First-principles data

DFT (LDA) run on CsKTlGaPb2 (Pmm2), 1 + 1 superlattice finished: electronic density of states near the Fermi level (within about 0.4 eV) = 0.378 states/eV per atom
DFT-r2SCAN run on ordered Ta0.5Nb0.5Co2 (Pmma, #51), superlattice period 2 + 2 finished: electronic density of states near the Fermi level (within about 0.4 eV) = 1.387 states/eV per atom
DFT-r2SCAN run on Ni4Mn2PtFe (Amm2, #38) finished: electronic density of states near the Fermi level (within about 0.4 eV) = 0.583 states/eV per atom, near-EF spin polarization = -41.55 %, maximum local spin moment = 3.676 μB
TM run on ordered Cd0.5Hg0.5Se (P4/nmm, #129), superlattice period 2 + 2 finished: electronic density of states near the Fermi level (within about 0.4 eV) = 0.424 states/eV per atom
DFT (LDA) run on ordered YAgSi0.5Ge0.5 (P-3m1, #164), superlattice period 2 + 2 (remark: doubtful: the k-mesh, or the interpolation on it, may be too coarse) finished: electronic density of states near the Fermi level (within about 0.4 eV) = 0.381 states/eV per atom
WC run on A15 AuTi3 finished: electronic density of states near the Fermi level (within about 0.4 eV) = 1.115 states/eV per atom
LAK run on ordered TaVGe0.5Si0.5 (P4mm, #99) finished: electronic density of states near the Fermi level (within about 0.4 eV) = 0.504 states/eV per atom
optPBE-vdW run on Ga2InCuLa (Imm2, #44) finished: electronic density of states near the Fermi level (within about 0.4 eV) = 0.335 states/eV per atom
vdW-DF3-opt2 run on Au2CuLa (Cmcm, #63) finished: electronic density of states near the Fermi level (within about 0.4 eV) = 0.466 states/eV per atom
DFT-PBEsol run on ordered Ca2Pt2Zn0.5Cd0.5 (Pmmm, #47), superlattice period 1 + 1 finished: electronic density of states near the Fermi level (within about 0.4 eV) = 0.390 states/eV per atom
DFT-r2SCAN run on TiPd2 (I4/mmm) finished: electronic density of states near the Fermi level (within about 0.4 eV) = 0.594 states/eV per atom
rVV10 run on ordered Ta0.5Nb0.5Te2 (P3m1, #156), superlattice period 4 + 4 finished: electronic density of states near the Fermi level (within about 0.4 eV) = 0.776 states/eV per atom
DFT-PBEsol run on ordered NbIrSi0.5Ge0.5 (P-6m2, #187) finished: electronic density of states near the Fermi level (within about 0.4 eV) = 0.351 states/eV per atom, polycrystalline shear modulus in the Voigt-Reuss-Hill approximation = 108.0 GPa, Young's modulus (Voigt–Reuss–Hill average) = 283.6 GPa, elastic constant C11 = 434.9 GPa, elastic constant C12 = 261.9 GPa, elastic constant C13 = 116.0 GPa
HSEsol run on Hf3Sn (Pm-3n) finished: electronic density of states near the Fermi level (within about 0.4 eV) = 0.897 states/eV per atom
WC run on Pd4Ag2AlGa (Pmmm), 1 + 1 superlattice finished: electronic density of states near the Fermi level (within about 0.4 eV) = 0.295 states/eV per atom
DFT (LDA) run on InScTe2 (P-6m2, #187), superlattice period 4 + 4 finished: electronic density of states near the Fermi level (within about 0.4 eV) = 0.435 states/eV per atom